formula & symmetry & functional & excess enthalpy over a mechanical mixture of R3m SrPbSSe and R3m SrPbSTe [meV per atom] \\
\hline
Sr2Pb2S2TeSe & Pm, monoclinic & RPA@r2SCAN & 17.76 \\